DFT results

With DFT-PBEsol, we obtain for tetragonal YLaC₄ (P4/nmm) a density of states within about 0.4 eV of the Fermi level of 0.277 states/eV per atom. With HSE12, we obtain for Ca5Mg (P-62m) a density of states within about 0.4 eV of the Fermi level of 0.745 states/eV per atom. With DFT-PBEsol, we obtain for a substitutional Pb impurity at the In site (PbIn) (next to 4 In and 2 Se) in monoclinic diindium selenide (C2/m) (1 in 16) a density of states within about 0.4 eV of the Fermi level of 0.244 states/eV per atom. Calculations on rhombohedral In₃MgSr₄ (R3̄m) with hybrid DFT (HSE06) yield a density of states within about 0.4 eV of the Fermi level of 0.507 states/eV per atom.